First-principles data

At the harmonic transition-state theory on rev-vdW-DF2 level, the reaction SiH4* → SiH3* + H* on Si-terminated Mo3Si(110) precovered with 17.7 F per nm² (1.35 nm² cell) (remark: this method missed its lab check on clean surfaces' barriers; the surface itself rearranges; it may split as it lands; the barrier may be too high, as the path starts above the reactants' lowest state; the layer rearranges into a higher form than its reference, and a lower one may exist) shows a log10 k_fwd (s⁻¹) at 200 °C of -14.3, a log10 k_fwd (s⁻¹) at 300 °C of -10.1 and a log10 k_fwd (s⁻¹) at 400 °C of -7.1.
At the harmonic transition-state theory on RPBE//rev-vdW-DF2 level, the reaction Ti(CH3CH(CH3)O)4* → Ti(CH3CH(CH3)O)3(CH3C(CH3)O)* + H* on Si-terminated C54-TiSi2(111) precovered with 2.8 CH3CH(CH3)O per nm² (1.82 nm² cell) (remark: the surface itself rearranges; the search may have missed a lower arrangement of the layer; may be too fast, as any rise to the separated fragments isn't counted; the reactant is unbound in this method, so this means little) shows a log10 k_fwd (s⁻¹) at 200 °C of -5.5, a log10 k_fwd (s⁻¹) at 300 °C of -2.4 and a log10 k_fwd (s⁻¹) at 400 °C of -0.2.
According to RPBE on rescaled r2SCAN geometries, a suspended (10-10)-oriented film, 0.72 nm in thickness, of rhenium (P63/mmc, hexagonal) (6 atomic layers, both faces Re-terminated and cut 0.80 Å above the next layer, 300 K, current along [0001]) (remark: not checked against measurements) has a width-normalized ballistic conductance at ΔEF = -0.2 eV of 12.1 G₀/nm, a width-normalized ballistic conductance at ΔEF = -0.1 eV of 10.9 G₀/nm, a width-normalized ballistic conductance at ΔEF = +0.1 eV of 8.51 G₀/nm and a width-normalized ballistic conductance at ΔEF = +0.2 eV of 7.92 G₀/nm.
At the r2SCAN+rVV10 on rescaled rev-vdW-DF2 geometries level, the H_Si defect 4.2 Å beneath the Si-terminated MnP-type RhSi(011) surface (axes b < a < c, H sits at the side of the vacancy, whose formation is included) (remark: the same calculation in rev-vdW-DF2 missed its lab check on pure metals) shows a substitution energy E_sub, H on Si site, μ_H = ½ μ(H2, gas), μ_Si = μ(bulk Si) of 2.62 eV.
At the r2SCAN on r2SCAN+rVV10 geometries level, the adsorbed product of the step SiH3* → SiH2* + H* (earlier: SiH4 dissociates at its bond to H) on bare Ta(110) (coverage 0.81 per nm²) (remark: the product may have lower forms) shows a work function of the adsorbate-covered surface of 4.81 eV.
According to r2SCAN+rVV10, the band of the antisymmetric deformation of GeH3 bonded to Ge (mixed with the antisymmetric deformation of GeH3 bonded to Si; 2 modes per cell) at the reacting site after the step Ge2H6(g) → GeH3* + GeH3* (at two bonded surface atoms (bare Si and bare Ge)) on (110)-oriented silicon with hydrogen surface termination outside the reaction site (1.3 nm² cell) (remark: not checked against measurements; the product may have lower forms) has a per-cell infrared absorption intensity for light polarized normal to the surface of 0.6 km/mol.
According to DFT (r2SCAN), Zn at the coincidence interface of Cu(111) with Ti(0001) (one solute atom per 0.66 nm², matched at 4:3 surface cells, rotated by 30°, Ti strained by -0.6% and -0.6%) (remark: this method missed its lab check; an idealized interface, with no sites tried inside the Ti; the conductor would break within itself first) has a Rice-Wang embrittlement energy per solute atom, signed negative for embrittlers and positive for cohesion enhancers, solute ending up on the Cu fracture surface of -0.24 eV and a change in work of separation per unit area (solute on the Cu fracture surface) of -0.06 J m⁻².
According to DFT (r2SCAN), an Y atom dissolved interstitially in amorphous Ru37Ta37N26 (relaxed from the largest voids, mean over sites) (remark: a learned potential made the glass) has a q_Bader(Y) at the lowest-barrier saddle point of 1.71 e, a Bader volume of Y at the saddle point of the lowest-barrier hop of 12.9 Å^3, an on-site magnetic moment of yttrium at the saddle point of the lowest-activation-energy hop of 0 μB and a distance from Y to its nearest atom at the easiest hop's saddle of 2.20 Å.
According to optB88-vdW//rev-vdW-DF2, CC(O)O on O-precovered Ru(10-15) (14.8 O/nm²) (1.35 nm² cell) (remark: the same calculation in rev-vdW-DF2 missed its lab check on clean surfaces; the layer rearranges into a higher form than its reference, and a lower one may exist; the search may have missed a lower arrangement of the layer) has a ΔEf (vs. CH4(g), H2O(g), H2(g)) of 5.37 eV and a change in adsorption energy relative to the clean surface (positive = weaker binding) of 3.63 eV.
At the DFT (r2SCAN) level, an O atom (bonded to 2 In, 1 Ga and 1 Zn; 3.99 Å from the defect) at interstitial H (charge -1; as a hydroxyl; nearest metals In at 2.6 Å, In at 2.7 Å, In at 2.8 Å, Zn at 3.2 Å and In at 3.2 Å) in In-Ga-Zn oxide (amorphous, 4:1:1 metal atomic ratio) (remark: not checked against measurements; a learned potential made the glass; it may ionize in a larger cell; metals trap two of the electrons, and in HSE06 such forms are almost never as stable as charge +1; without the cell's charged background, about 0.2 eV higher per unit of positive charge; with the core hole its sign may differ) shows an initial-state O 1s core-level shift (CLS) from the mean O binding energy in the defect-free film of 0.41 eV and an initial-state chemical shift of the O 1s XPS binding energy from the same atom's defect-free value of -0.09 eV.
According to DD-PBE0 on HSE06 geometries, the (Y_Zr–Al_Zr) defect complex in hafnium zirconate (Pc, monoclinic) (polar orthorhombic phase, Hf and Zr in alternate (001) planes, charge -1, spin 1/2, about C1 symmetry, nucleus: O with 1 Hf at 2.05 Å, 1 Zr at 2.12 Å and 1 Y at 2.14 Å, 2.93 Å from the atom with the most spin) (remark: this charge is never the stable one) has a ¹⁷O isotropic hyperfine coupling constant of -3.74 MHz, an anisotropic ¹⁷O hyperfine coupling constant b (A∥ = a + 2b) of -3.89 MHz, a ¹⁷O quadrupolar coupling constant CQ of 1.47 MHz and a net unpaired spin inside the atomic Voronoi polyhedron of 0.021 electrons.
According to hybrid DFT (HSE06), Zn_Sn in rutile tin(IV) oxide (P42/mnm, tetragonal) (charge +1, spin 3/2, about Cs symmetry, nucleus: Sn with 6 O at 2.01 to 2.15 Å, 2.15 Å from the atom with the most spin, mean of 2 alike) (remark: a lower, rearranged state exists; the isotropic part lacks core polarization) has an isotropic ¹¹⁹Sn hyperfine coupling constant A_iso of 50.8 MHz and an anisotropic ¹¹⁹Sn hyperfine coupling constant b (A∥ = a + 2b) of 1.83 MHz.
At the LAK on r2SCAN geometries level, an O atom (bonded to 3 In and 1 Zn at 1.99 to 2.37 Å) (the lower in coupling of 2 such) in amorphous In-Zn-O with In:Zn = 5:1 (defect-free, quenched sample 6) (remark: such values missed their lab check; a learned potential made the glass) shows a ¹⁷O quadrupole coupling C_Q (eQV_zz/h) of -2.44 MHz.
At the PBEsol on r2SCAN geometries level, Au on C's site in Ti3SiC2 (P63/mmc) (remark: not checked against measurements) shows a dissolution energy of Au with bulk Au and diamond as reference states of 5.60 eV.
At the r2SCAN+rVV10 level, the ligand transfer F* + SiBr4 → Br* + SiFBr3, which hands Br to a top Hf atom (originally bonded to 6 F) on HfF4(100) (1.52 nm² cell) (remark: the product has a lower form) shows a ZPVE correction to ΔE_rxn (separated products relative to separated reactants) of 0.02 eV.
At the r2SCAN+rVV10 level, a surface Ir atom (bonded to 9 Ir, and to O of the adsorbate; level with the adsorbate-free surface's top heavy atom) beside intact adsorbed WOCl4 on bare Ir(111) slab (coverage 0.98 per nm²) (remark: partly dissociated, with a bond stretched by over 18%; at best metastable, as a reacted form is lower) shows a min. Ir-Ir bond distance of 2.66 Å, a maximum Ir–Ir bond length of 2.82 Å and a d(Ir–O_ads) of 2.08 Å.
At the G0W0@ωB97X-D3(BJ)//ωB97X-D3(BJ) level, gaseous InCl2(OH) (name: dichloro(hydroxo)indium) (remark: not checked against measurements) shows a vertical ionization energy from occupied level 8 (counted from the HOMO, degenerate levels as one) of 16.8 eV, a vertical ionization energy from occupied level 9 (counted from the HOMO, degenerate levels as one) of 24.6 eV, a vertical ionization energy from occupied level 10 (counted from the HOMO, degenerate levels as one) of 26.2 eV, a vertical ionization energy from occupied level 11 (counted from the HOMO, degenerate levels as one) of 26.5 eV and a vertical ionization energy from occupied level 12 (counted from the HOMO, degenerate levels as one) of 30.8 eV.
According to RPBE at r2SCAN's lattice, the (C_Si–B_Si) defect complex in 4H-carborundum (P63mc, hexagonal) (4H polytype, charge 0, C1 symmetry, local vibrational mode: the 3rd highest of 5 found about its light atoms, mostly of atoms other than the defect's C and B, in a phonon gap) (remark: its lab check passed, but had no case like this; further local modes may be missing) has a vibrational frequency in the harmonic approximation of 695 cm-1.
According to r2SCAN-D4/SMD//B3LYP-D4 with no outer waters, the reaction [Sn(C2H9N2)(OH)(H2O)3]²⁺ + C2H8N2 ⇌ [Sn(C2H8N2)(C2H9N2)(OH)]²⁺ + 3 H2O in aqueous solution (ligand, in any protonation state: ethylenediamine) (remark: the same calculation in ωB97M-V/SMD missed its lab check; the method's mean absolute error on like measurements is 10.1 log units) has a log10 of the complex formation constant at 25 °C of 11.2.
At the LAK on r2SCAN+rVV10 geometries level, Si-doped 2H-MoSe2 (P63/mmc) with 2.08% of Se sites substituted (6.7×10²⁰ cm⁻³) (bulk layered crystal, periodic array of neutral dopants, at the undoped r2SCAN+rVV10 lattice, no spin-orbit coupling) (remark: not checked against measurements) shows a shift of the valence band maximum on doping, referenced to the host atomic cores of -0.053 eV, a band-unfolding weight of the VBM state of 89 %, a proportion of the VBM wavefunction residing on Si of 1.1 %, an energy shift of the bottom of the conduction band on doping, with the cores of the host atoms lined up of 0.017 eV, a CBM spectral weight of 95 % and a percentage contribution of silicon to the conduction band minimum (CBM) of 0.1 %.
At the LAK on r2SCAN geometries level, an O atom (bonded to 2 In, 1 Ga and 1 Zn at 1.88 to 2.40 Å) in In-Ga-Zn oxide (amorphous, 2:1:3 metal atomic ratio) (defect-free, quenched sample 7) (remark: such values missed their lab check; a learned potential made the glass; the sign means little, as η is near 1) shows a ¹⁷O quadrupole coupling C_Q (eQV_zz/h) of 3.33 MHz.
According to r2SCAN+rVV10, the reaction N2H4 → NHNH2* + H* (dissociative adsorption) on clean m-HfO2(-111) (1.31 nm² cell) (remark: charges from the smooth valence density) has a net Bader charge of the reacting Hf at the TS of 2.61 e, a net Bader charge of the reacting O at the TS of -1.33 e, a net Bader charge of the reacting N at the TS of -0.95 e and a net Bader charge of the reacting H at the TS of 0.61 e.
At the r2SCAN with HSE06 band edges level, Ce_Al in Al3N4Y (Cm, monoclinic) (an ordered alloy, on the 2a site with 4 N neighbours at a mean 1.96 Å, in the growth that favours it most, with chemical potentials relative to the elements of -2.37 eV for Ce and -2.23 eV for Al) (remark: the host itself is unstable; the chemical potentials are unsure; not converged with the cell's size; not checked against measurements) shows a formation energy at the VBM for charge state +1 of -1.29 eV, a formation energy at the VBM for charge state 0 of 0.67 eV, a formation energy at the VBM for charge state -1 of 4.33 eV and a defect formation energy with EF halfway between the VBM and CBM of 0.56 eV.
According to r2SCAN+rVV10 + SOC, NO on Se's site in free-standing monolayer InSe (remark: such values missed their lab check) has a (2+/+) double donor level above the valence band of -0.89 eV, a (2+/+) double donor level below the conduction band of 2.93 eV, a defect level ε(+2/+1) with respect to the vacuum level of -7.13 eV, a (+/0) donor level above the valence band of 0.52 eV, a (+/0) donor level below the conduction band of 1.53 eV and a defect level ε(+1/0) with respect to the vacuum level of -5.72 eV.